LDA gives BiCuSr (#129) a minimum optical phonon frequency ω_min at the Γ point (imaginary modes negative) of 34.34 cm⁻¹.
SevenNet-l3i5 (machine-learned potential) gives Ag2HfO6Te (#146) a minimum optical phonon frequency ω_min at the Γ point (imaginary modes negative) of 59.72 cm⁻¹.
PET-OMAD-S (machine-learned potential) gives AsBaPd2Sb (#139) a minimum optical phonon frequency ω_min at the Γ point (imaginary modes negative) of 56.25 cm⁻¹.
PET-OMat-S (machine-learned potential) predicts that AlCNi2Ru (#123) has a minimum optical phonon frequency ω_min at the Γ point (imaginary modes negative) of 99.62 cm⁻¹.
r2SCAN predicts that AgCuSiTe4Zn (#82) has a minimum optical phonon frequency ω_min at the Γ point (imaginary modes negative) of 43.04 cm⁻¹.
PBEsol predicts that Ir13Mn3 (#38) (remark: not the ground state) has a minimum optical phonon frequency ω_min at the Γ point (imaginary modes negative) of 94.97 cm⁻¹.
MACE-MPA-0 (machine-learned potential) gives Ba2BrNaO6 (#225) a minimum optical phonon frequency ω_min at the Γ point (imaginary modes negative) of 112.8 cm⁻¹.
EAM (force field) predicts that CuNi10Pd (#187) has a minimum optical phonon frequency ω_min at the Γ point (imaginary modes negative) of 30.44 cm⁻¹.
PET-OMat-S (machine-learned potential) predicts that BiCuFe (#129) has a minimum optical phonon frequency ω_min at the Γ point (imaginary modes negative) of 61.81 cm⁻¹.
PET-MAD-S 1.6+D3(BJ) (machine-learned potential) predicts that B2C8HgN8 (#164) has a minimum optical phonon frequency ω_min at the Γ point (imaginary modes negative) of 20.68 cm⁻¹.
PBEsol gives H6MgSn (#148) a minimum optical phonon frequency ω_min at the Γ point (imaginary modes negative) of 183.8 cm⁻¹.
MACE-MPA-0 (machine-learned potential) gives NbO6Ti2 (#162) a minimum optical phonon frequency ω_min at the Γ point (imaginary modes negative) of 25.67 cm⁻¹.
PET-MAD-S 1.6 (machine-learned potential) gives NPbScTi (#164) a minimum optical phonon frequency ω_min at the Γ point (imaginary modes negative) of 42.34 cm⁻¹.
PET-OMat-S (machine-learned potential) predicts that RuSi4Zr4 (#12) has a minimum optical phonon frequency ω_min at the Γ point (imaginary modes negative) of 128.1 cm⁻¹.
SevenNet-l3i5 (machine-learned potential) predicts that Hf3Mn3Ru4Ir2 (P4/mmm) has a minimum optical phonon frequency ω_min at the Γ point (imaginary modes negative) of 52.39 cm⁻¹.
r2SCAN predicts that hafnium silicate (#65) has a minimum optical phonon frequency ω_min at the Γ point (imaginary modes negative) of 149.9 cm⁻¹, a relative permittivity ε_r (electronic contribution, averaged over directions) of 4.014 and a zero-frequency electronic refractive index (directional average) of 2.004. As measured, HfSiO4 (phase not stated) has an electronic permittivity of 3.8.
PET-OMat-S+D3(BJ) (machine-learned potential) gives Ca2ClCrO3 (#129) a minimum optical phonon frequency ω_min at the Γ point (imaginary modes negative) of -37.54 cm⁻¹.
MACE-MPA-0 (machine-learned potential) gives MoNbW4 (#12) a minimum optical phonon frequency ω_min at the Γ point (imaginary modes negative) of 147.0 cm⁻¹.
PBEsol gives CsBrF2 (R-3m) a minimum optical phonon frequency ω_min at the Γ point (imaginary modes negative) of 49.53 cm⁻¹, a relative permittivity ε_r (electronic contribution, averaged over directions) of 2.204, a zero-frequency electronic refractive index (directional average) of 1.484 and a birefringence (n_e − n_o) of 0.180.
PET-OMat-S (machine-learned potential) predicts that Cu4NiSr (#187) has a minimum optical phonon frequency ω_min at the Γ point (imaginary modes negative) of 88.87 cm⁻¹.
MACE-MPA-0 (machine-learned potential) predicts that Mg3NbAu4 (P4/mmm) has a minimum optical phonon frequency ω_min at the Γ point (imaginary modes negative) of 45.99 cm⁻¹.
PET-OMAD-S (machine-learned potential) gives Nb10PdPt (#12) a minimum optical phonon frequency ω_min at the Γ point (imaginary modes negative) of -71.59 cm⁻¹.
r2SCAN gives YSc2GaN4 (Pmmm) a minimum optical phonon frequency ω_min at the Γ point (imaginary modes negative) of -130.8 cm⁻¹.
MACE-MPA-0 (machine-learned potential) gives Al2CN2Ti5 (#166) a minimum optical phonon frequency ω_min at the Γ point (imaginary modes negative) of 87.15 cm⁻¹.